First-principles data

WC predicts that B2 PdMn (remark: not the ground state) has a density of states within about 0.2 eV of the Fermi level of 0.581 states/eV per atom, a spin polarisation near the Fermi level of -54.40 %, a largest spin moment on one atom of 3.781 μB, a magnetocrystalline anisotropy (positive for an easy axis) of 0.000 meV/atom, a magnetocrystalline anisotropy per volume (positive for an easy axis) of 0.000 MJ/m³ and an orbital moment of the most magnetic element of 0.016 μB. Experiment gives PdMn (CuAuI type, P4/mmm) an ordered moment of 4.4 μB (for Mn, 298 K, neutron diffraction).
DFT (LDA) gives RuAl3 (space group P63/mmc) a density of states within about 0.2 eV of the Fermi level of 0.260 states/eV per atom.
DFT-PBEsol predicts that La2Pt3Zn3 (space group Amm2) has a density of states within about 0.2 eV of the Fermi level of 0.576 states/eV per atom.
DFT (LDA) predicts that Rh3Hf2Y2 (space group R-3m) has a density of states within about 0.2 eV of the Fermi level of 0.654 states/eV per atom.